We ran r2SCAN+rVV10//rev-vdW-DF2 on the reaction SiHN(C(CH3)(NCH3))(CH3)* → Me-amd* + SiH* on Ni/Si-terminated NiSi(111) (Me-amd: N,N'-dimethylacetamidinate) (remark: not checked against measurements; the surface itself rearranges) and found that its reaction energy for separately adsorbed reactants and products is -0.87 eV.